Simulation summary

Formula	Space group	Method	Remark	Result
ZrPt	Cmcm	r2SCAN	-	DOS at EF with SOC 0.38 per eV per atom; atomisation energy per atom including spin-orbit effects 6.57 eV atom⁻¹
Nb2NiSi2	#12	r2SCAN	metallic, and in good metals electrons carry most of the heat	B/G 1.86; longitudinal sound velocity 7.21 km/s; S-wave velocity VS 4.04 km/s; average sound velocity 4.49 km/s; θ_Debye 553 K; minimum lattice thermal conductivity 1.5 W m-1 K-1
Lu2O2S	P-3m1	r2SCAN	-	main component Vzz of the EFG tensor at Lu 3.26 ×10²¹ V/m²; lutetium electric field gradient (EFG) asymmetry parameter 0.00; modulus of the lutetium nuclear quadrupole coupling e²Qq/h 275 MHz; highest ν_NQR(Lu) 59.0 MHz; main component Vzz of the EFG tensor at O -1.71 ×10²¹ V/m²; oxygen electric field gradient (EFG) asymmetry parameter 0.00
YMgIr4	#216	r2SCAN	-	B0 211 GPa
Rb2WO4	#12	r2SCAN shifted to the HSE06 gap	-	direct-transition absorption onset at α = 1 × 10⁴ cm⁻¹ 6.70 eV; theoretical energy difference ΔE (absorption onset minus band gap) 0.52 eV; direct-transition absorption onset at α = 10 × 10⁴ cm⁻¹ 6.82 eV; direct contribution to the absorption coefficient at 589 nm 0.00 per μm; limiting efficiency of a 0.5-micrometre-thick solar cell based on the direct absorption spectrum 0.0 %
Cs2ScGaSe4	#70	r2SCAN+rVV10	-	average Bader volume per Cs atom 41.0 Å³; average Bader volume per Sc atom 11.9 Å³; average Bader volume per Ga atom 14.5 Å³; average Bader volume per Se atom 42.8 Å³
LiCr2F6	#7	r2SCAN+U	-	magnetic Curie temperature 36 K; magnetic transition temperature (MFA) 61 K; ΘCW 59 K; total magnon bandwidth W_mag 18 meV; spin stiffness D 15 meV Å²; exchange constant A 0.41 pJ/m
C16H32CoN2O16P4	#2	HSE06	-	theoretical E_gap 4.91 eV
LaPmO2Cl2	#99	r2SCAN	-	electron density-of-states effective mass 0.82 m_e; 300 K effective density of conduction-band states NC 1.9e+19 cm⁻³; energy separation between the two lowest conduction bands 0.82 eV; hole eff. mass 2.2 m_e; effective hole mass for density of states calculations 9.1 m_e; Nv at 300 K 6.9e+20 cm⁻³
Y2MgIn3	#69	r2SCAN	-	abs. cross section per particle volume (small sphere in water, 400–700 nm) 13 μm²/μm³; abs. cross section per particle volume (small sphere in water, 700–1350 nm) 5.2 μm²/μm³
Sc3RuRh2Ga3	#189	r2SCAN	-	Sc 3d PDOS at EF (states/eV/Sc atom) 0.83; Ru 4d PDOS at EF (states/eV/Ru atom) 0.66; Rh 4d PDOS at EF (states/eV/Rh atom) 0.52; Ga 4s PDOS at EF (states/eV/Ga atom) 0.044; Ga 4p PDOS at EF (states/eV/Ga atom) 0.70
NaScV2O7	#5	r2SCAN	-	Bader partial charge averaged over Na sites 0.90 e; Bader partial charge averaged over Sc sites 2.17 e; Bader partial charge averaged over V sites 2.29 e; Bader partial charge averaged over O sites -1.09 e
EuRhSi3	I4mm	r2SCAN	-	Bader partial charge averaged over Eu sites 1.37 e; Bader partial charge averaged over Rh sites -1.53 e; Bader partial charge averaged over Si sites 0.05 e
PdSO3	C2/m	r2SCAN+rVV10	-	average Bader volume per Pd atom 17.4 Å³; average Bader volume per S atom 12.2 Å³; average Bader volume per O atom 13.2 Å³
C38H30S2	P-1	r2SCAN+rVV10	-	V/N 9.5 Å³/atom
CoC8O4F4·4H2O	P-1	r2SCAN+U+rVV10	-	main component Vzz of the EFG tensor at Co -9.97 ×10²¹ V/m²; cobalt electric field gradient (EFG) asymmetry parameter 0.85; modulus of the cobalt nuclear quadrupole coupling e²Qq/h 101 MHz; highest ν_NQR(Co) 20.0 MHz